Calculated properties

hybrid DFT (HSE06) run on H_i near the m-ZrO2(001)/a-SiO2 interface, 0.1 Å deep in the amorphous SiO2 measured from interface #1, number of bonds: 1 to O for charge +1 e, 1 to Si and 1 to Zr for charge -1 e (remark: one site in one model; shallow levels aren't counted) finished: q_stable at E_F = E_VBM of monoclinic ZrO2 = 1 e, stable charge with the Fermi level at the CBM of monoclinic ZrO2 = -1 e